At the RPBE ΔSCF on r²SCAN+rVV10 geometries level, a surface Mo atom (bonded to H, O and 10 Mo; 1.2 Å below the adsorbate-free surface's top heavy atom) beside reacted MeSH (split into CH3S (on Mo) and H (on Mo)) on Mo(110) surface with a 1/2 ML (2×1) oxygen overlayer in threefold sites (coverage 0.89 per nm²) (remark: its lab check passed, but had no case like this; other products may be lower) shows a core-level Mo 3d5/2 binding energy (from the Fermi level, calibrated to one measured line) of 228.03 eV and a core-level Mo 3d5/2 binding-energy shift (relative to the substrate's own line) of 0.13 eV.